First-principles data

Calculations on Y6FeGe2 [No. 189] with r2SCAN yield a volume of 26 Å³/atom.